Calculations on the Au-Sn-Bi compound AuSn2Bi [R3m] with r2SCAN+rVV10 yield an average partial charge on gold by Bader partitioning of -0.87 e, an average partial charge on tin by Bader partitioning of 0.46 e and an average partial charge on bismuth by Bader partitioning of -0.06 e.
With r2SCAN+U, we obtain for LaV(PO4)2 [C2] an average partial charge on lanthanum by Bader partitioning of 2.33 e, an average partial charge on vanadium by Bader partitioning of 2.06 e, an average partial charge on phosphorus by Bader partitioning of 3.88 e and an average partial charge on oxygen by Bader partitioning of -1.52 e.
With r²SCAN, we obtain for Ca2Rh2Tl3 [C2/m] an average partial charge on calcium by Bader partitioning of 1.37 e, an average partial charge on rhodium by Bader partitioning of -0.95 e and an average partial charge on thallium by Bader partitioning of -0.28 e.
With r2SCAN+rVV10, we obtain for Tl3NpSb2Se6 [C2/m] an average partial charge on thallium by Bader partitioning of 0.54 e, an average partial charge on neptunium by Bader partitioning of 1.77 e, an average partial charge on antimony by Bader partitioning of 1.03 e and an average partial charge on selenium by Bader partitioning of -0.91 e.
Calculations on La2Pd4Ge3P [P-4m2] with r²SCAN yield an average partial charge on lanthanum by Bader partitioning of 1.62 e, an average partial charge on palladium by Bader partitioning of -0.63 e, an average partial charge on germanium by Bader partitioning of -0.06 e and an average partial charge on phosphorus by Bader partitioning of -0.53 e.
With r2SCAN+U, we obtain for Ac2FeInO6 (actinium iron indium oxide) [C2/m] an average partial charge on iron by Bader partitioning of 1.92 e, an average partial charge on indium by Bader partitioning of 1.92 e, an average partial charge on actinium by Bader partitioning of 2.27 e and an average partial charge on oxygen by Bader partitioning of -1.40 e.
Calculations on Ca2CrRuO6 (calcium chromium ruthenium oxide) [C2/m] with r2SCAN+U yield an average partial charge on calcium by Bader partitioning of 1.61 e, an average partial charge on chromium by Bader partitioning of 1.93 e, an average partial charge on ruthenium by Bader partitioning of 2.09 e and an average partial charge on oxygen by Bader partitioning of -1.21 e.
Calculations on Na2AgHgF8 (sodium silver mercury fluoride) [P-1] with r²SCAN yield an average partial charge on sodium by Bader partitioning of 0.92 e, an average partial charge on silver by Bader partitioning of 1.54 e, an average partial charge on mercury by Bader partitioning of 1.61 e and an average partial charge on fluorine by Bader partitioning of -0.62 e.
With r²SCAN, we obtain for Ga2SiSe [I-42d] an average partial charge on gallium by Bader partitioning of 0.51 e, an average partial charge on silicon by Bader partitioning of -0.20 e and an average partial charge on selenium by Bader partitioning of -0.82 e.
Calculations on YCrRh4Ga2 [P4/mmm] with r²SCAN yield an average partial charge on yttrium by Bader partitioning of 1.61 e, an average partial charge on chromium by Bader partitioning of 0.98 e, an average partial charge on rhodium by Bader partitioning of -0.82 e and an average partial charge on gallium by Bader partitioning of 0.33 e.
Calculations on the Y-In-Al compound Y3InAl3 [C2/m] with r²SCAN yield an average partial charge on yttrium by Bader partitioning of 1.48 e, an average partial charge on indium by Bader partitioning of -1.53 e and an average partial charge on aluminum by Bader partitioning of -0.97 e.
With r2SCAN+U, we obtain for Sr2YUO6 (strontium yttrium uranium oxide) [P2_1/c] an average partial charge on strontium by Bader partitioning of 1.61 e, an average partial charge on yttrium by Bader partitioning of 2.22 e, an average partial charge on uranium by Bader partitioning of 2.77 e and an average partial charge on oxygen by Bader partitioning of -1.37 e.
With r²SCAN, we obtain for YSe (yttrium selenide) [P6_3/mmc] an average partial charge on yttrium by Bader partitioning of 1.66 e and an average partial charge on selenium by Bader partitioning of -1.66 e.
With r²SCAN, we obtain for the La-Ag-Zn compound LaAg6Zn2 [P4/mmm] an average partial charge on lanthanum by Bader partitioning of 1.52 e, an average partial charge on silver by Bader partitioning of -0.19 e and an average partial charge on zinc by Bader partitioning of -0.20 e.
With r²SCAN, we obtain for the Ba-Ni-Rh-In compound Ba2NiRhIn4 [Amm2] an average partial charge on barium by Bader partitioning of 1.18 e, an average partial charge on nickel by Bader partitioning of -0.67 e, an average partial charge on rhodium by Bader partitioning of -1.06 e and an average partial charge on indium by Bader partitioning of -0.16 e.
Calculations on the La-Cu-Zn-Al compound La2Cu4Zn3Al [P-4m2] with r²SCAN yield an average partial charge on lanthanum by Bader partitioning of 1.49 e, an average partial charge on copper by Bader partitioning of -0.80 e, an average partial charge on zinc by Bader partitioning of -0.22 e and an average partial charge on aluminum by Bader partitioning of 0.87 e.
Calculations on CaSn3(P2O7)2 [P2_1/c] with r²SCAN yield an average partial charge on calcium by Bader partitioning of 1.70 e, an average partial charge on tin by Bader partitioning of 1.53 e, an average partial charge on phosphorus by Bader partitioning of 3.87 e and an average partial charge on oxygen by Bader partitioning of -1.55 e.
Calculations on PtIn7GeO8 [F-43m] with r²SCAN yield an average partial charge on platinum by Bader partitioning of -1.42 e, an average partial charge on indium by Bader partitioning of 1.36 e, an average partial charge on germanium by Bader partitioning of 2.41 e and an average partial charge on oxygen by Bader partitioning of -1.31 e.
With r²SCAN, we obtain for Y4ScSe4 (yttrium scandium selenide) [I4/m] an average partial charge on yttrium by Bader partitioning of 1.46 e, an average partial charge on scandium by Bader partitioning of 0.99 e and an average partial charge on selenium by Bader partitioning of -1.71 e.
With r²SCAN, we obtain for LiGaOS [Pmc21] an average partial charge on lithium by Bader partitioning of 0.90 e, an average partial charge on gallium by Bader partitioning of 1.62 e, an average partial charge on oxygen by Bader partitioning of -1.39 e and an average partial charge on sulfur by Bader partitioning of -1.13 e.
With r²SCAN, we obtain for MgTaF6 (magnesium tantalum fluoride) [P-1] an average partial charge on magnesium by Bader partitioning of 1.81 e, an average partial charge on tantalum by Bader partitioning of 2.84 e and an average partial charge on fluorine by Bader partitioning of -0.77 e.
With r2SCAN+rVV10, we obtain for K2Ta3Cl9 (potassium tantalum chloride) [C2/m] an average partial charge on potassium by Bader partitioning of 0.87 e, an average partial charge on tantalum by Bader partitioning of 1.43 e and an average partial charge on chlorine by Bader partitioning of -0.67 e.
Calculations on the Ca-Pt compound CaPt5 [P6/mmm] with r²SCAN yield an average partial charge on calcium by Bader partitioning of 1.51 e and an average partial charge on platinum by Bader partitioning of -0.30 e.
Calculations on hexagonal Li2O2 [P63/mmc] with r²SCAN yield an average partial charge on lithium by Bader partitioning of 0.89 e and an average partial charge on oxygen by Bader partitioning of -0.89 e.